Simulation summary

[DD-r²SCAN] monoclinic IGZO (InGaZnO4) (space group P2/m), Ga-site Cr (Cr_Ga), cation-ordered cell, M = 2 μB at charge +1, M = 3 μB at charge 0: trap level Et − Ev (0/+) = 2.24 eV, trap depth Ec − Et (0/+) = 1.85 eV
[r2SCAN] germanium (Ge), Si–H complex (Si_Ge–H_i), at the experimental lattice parameters, charge state +1, C_3v symmetry: H–Si bond length at the defect (64-site supercell, single k-point) = 1.568 Å, net integrated spin magnetization = 0 μ_B
[r²SCAN+rVV10] perovskite-structured SrCeO3, sp. gr. Pnma, zero external stress (remark: not checked against measurements): average distance from Sr to its bonded neighbors = 2.608 Å, shortest nearest-neighbour bond length at Sr sites = 2.490 Å, ECoN(Sr) = 6.2, maximum atomic displacement of Sr relative to its ideal position = 0.31 Å, average distance from Ce to its bonded neighbors = 2.251 Å, shortest nearest-neighbour bond length at Ce sites = 2.238 Å
[rev-vdW-DF2] O-precovered Mo(110) (8.0 O per nm²) with adsorbed MoO2Br2, cell cross-section 1.12 nm^2 (remark: the layer rearranges into a higher form than its reference, and a lower one may exist; it may split as it lands): Bader charge on the adsorbate (net) = -2.17 e, work function change upon adsorption, ΔΦ = -0.17 eV, highest adsorbate normal-mode frequency (harmonic approximation) = 521 cm-1